intermetallic PtAu (P4/mmm, tetragonal) (biaxially strained by -1% in the (110) plane) was studied in PBEsol, where its strain perpendicular to the (110) plane equals 1.635 %.
Within PBEsol, BiCuSeO (P4/nmm) (-1% biaxial strain in the (110) plane) is found to have a strain perpendicular to the (110) plane of 0.877 %.
Within PBEsol, ScBiO2Te (I4mm) (-1% biaxial strain in the (110) plane) is found to have a strain perpendicular to the (110) plane of 0.544 %.
Within PBEsol, Ag4FCl3 (P4/mmm, tetragonal) (biaxially strained by +1% in the (110) plane) is found to have a strain perpendicular to the (110) plane of -1.153 %.
Within r²SCAN, PbSrTa2O6 (P4/mmm) (+0.75% biaxial strain in the (110) plane) is found to have a strain perpendicular to the (110) plane of -0.837 %.
copper thallium selenide (CuTlSe2) (I-42d, tetragonal) (biaxially strained by -2.25% in the (110) plane) was studied in PBEsol, where its strain perpendicular to the (110) plane equals 2.164 %.
MgPb4SSe4 (I4mm, tetragonal) (biaxially strained by +1.6% in the (110) plane) was studied in PBE, where its strain perpendicular to the (110) plane equals -0.294 %.
Within PBEsol, lithium iron nickel oxide (Li2FeNiO4) (I-4m2, tetragonal) (biaxially strained by +1.6% in the (110) plane) is found to have a strain perpendicular to the (110) plane of -0.818 %.
intermetallic Ta3Ga2 (P4/mbm, tetragonal) (biaxially strained by -2% in the (110) plane) was studied in PBE, where its strain perpendicular to the (110) plane equals 1.593 %.
lanthanum iridium phosphide (LaIrP) (I41md, tetragonal) (biaxially strained by -1.5% in the (110) plane) was studied in r²SCAN, where its strain perpendicular to the (110) plane equals 1.670 %.
Within PBE, Sc2AlN3 (I4/mmm) (-2.4% biaxial strain in the (110) plane) is found to have a strain perpendicular to the (110) plane of 1.612 %.
Within LDA, Pb2SSe (P4/mmm, tetragonal) (biaxially strained by -1.2% in the (110) plane) is found to have a strain perpendicular to the (110) plane of 0.209 %.
Within PBEsol, scandium indium aluminum nitride (Sc3InAlN5) (I4mm, tetragonal) (biaxially strained by +2% in the (110) plane) is found to have a strain perpendicular to the (110) plane of -1.219 %.
strontium titanium niobium oxide (Sr2TiNbO6) (P4/mmm, tetragonal) (biaxially strained by -1.6% in the (110) plane) was studied in PBEsol, where its strain perpendicular to the (110) plane equals 1.236 %.
rutile VO2 (P42/mnm) (-1.2% biaxial strain in the (110) plane) was studied in PBEsol, where its strain perpendicular to the (110) plane equals 0.449 %.
T-lanthanum cuprate (I4/mmm, tetragonal) (biaxially strained by +3.6% in the (110) plane) was studied in PBEsol, where its strain perpendicular to the (110) plane equals -3.384 %.
Within PBEsol, strontium copper nickel arsenide (SrCuNiAs2) (I-4m2, tetragonal) (biaxially strained by +0.75% in the (110) plane) is found to have a strain perpendicular to the (110) plane of -0.703 %.
Within PBE, Ba2Pd4PAs3 (P4mm, tetragonal) (biaxially strained by +2% in the (110) plane) is found to have a strain perpendicular to the (110) plane of -2.423 %.
Hf2N (P42/mnm) (-2.4% biaxial strain in the (110) plane) was studied in PBEsol, where its strain perpendicular to the (110) plane equals 1.459 %.
Within PBEsol, Pt2Si (I4/mmm) (+1.2% biaxial strain in the (110) plane) is found to have a strain perpendicular to the (110) plane of -0.688 %.